{"compound": "C54 TiGe2", "space_group": "Fddd", "method": "PBEsol", "near-Fermi-level density of states (DOS, window half-width ≈ 0.4 eV) [states/eV per atom]": 0.374}